crystal & symmetry & functional & E_f [eV per atom] \\
\hline
V2NbMoC3 & R3m, No. 160 & vdW-DF-cx & -0.4 \\